Simulation summary

Calculations on the H–H complex (H_i–H_i) in rhombohedral LAO (most stable geometry for each charge state) with DFT-r2SCAN (remark: not checked against measurements) yield a transition level ε(0/2+) measured from the VBM of 2.50 eV.
Calculations on Se on W's site in free-standing monolayer WSe2 (2H) under 2% biaxial compression with dielectric-dependent range-separated hybrid r2SCAN (remark: an unsure charge correction; a charge is only barely stable; such values missed their lab check) yield a transition level ε(2-/-) measured from the VBM of 2.62 eV, a transition level ε(2-/-) measured down from the CBM of 0.05 eV and a (-1/-2) charge transition level relative to the vacuum level of -3.08 eV.
With r2SCAN with HSE06 band edges, we obtain for W incorporated on the Zr sublattice (W_Zr) in ordered PbZr0.5Ti0.5O3 in #160 (remark: spin-orbit coupling matters here, and is left out; less sure for a partly filled d or f shell; a charge may not be stable; the host's gap is unsure) a transition level ε(+/2+) measured from the VBM of 2.96 eV, a transition level ε(+/2+) measured down from the CBM of 0.92 eV, a transition level ε(0/+) measured from the VBM of 3.11 eV and a transition level ε(0/+) measured down from the CBM of 0.77 eV.
Calculations on C on Al's site next to interstitial O in alpha-Al2O3 in R-3c (in its lowest form at each charge) with DFT-r2SCAN (remark: not checked against measurements) yield a transition level ε(3-/-) measured from the VBM of 4.60 eV, a pressure coefficient of the (-1/-3) charge transition level with respect to the valence band edge of 25 meV/GPa and a d[EC − ε(-1/-3)]/dP of 24 meV/GPa.
Calculations on substitutional defect (CH3)_N in an unsupported h-BN monolayer with DFT-HSE06 (remark: the carrier is lower when delocalised; one charge is never the lowest in HSE06 (negative U); such values missed their lab check) yield a transition level ε(+/2+) measured from the VBM of -0.67 eV, a (+2/+1) charge transition level relative to the vacuum level of -7.23 eV, a transition level ε(2-/-) measured from the VBM of 5.17 eV and a (-1/-2) charge transition level relative to the vacuum level of -1.40 eV.
With DFT-HSE06, we obtain for C incorporated on the N sublattice (C_N) in sinoite (disilicon dinitride oxide) (remark: the carriers may be the host's own; a charge may not be stable; the host's gap may be too narrow; not checked against measurements) a transition level ε(0/+) measured from the VBM of 0.15 eV and a transition level ε(0/+) measured down from the CBM of 6.45 eV.
With DFT-HSE06, we obtain for C adsorbed on free-standing single-layer 2H-MoTe2 (remark: the same atoms are lower as another defect; such values missed their lab check) a transition level ε(+/2+) measured from the VBM of -0.12 eV, a transition level ε(+/2+) measured down from the CBM of 1.69 eV, a (+2/+1) charge transition level relative to the vacuum level of -5.34 eV, a transition level ε(0/+) measured from the VBM of 0.55 eV, a transition level ε(0/+) measured down from the CBM of 1.02 eV and a (+1/0) charge transition level relative to the vacuum level of -4.67 eV.
With DD-RSH-CAM, we obtain for an interstitial Co atom (Co_i) in monoclinic zirconium dioxide (remark: a lower state may be missing; less sure for a partly filled d or f shell; a charge may not be stable; this method missed its lab check) a transition level ε(0/+) measured from the VBM of 5.53 eV, a transition level ε(0/+) measured down from the CBM of 0.76 eV, a transition level ε(-/0) measured from the VBM of 5.59 eV and a transition level ε(-/0) measured down from the CBM of 0.69 eV.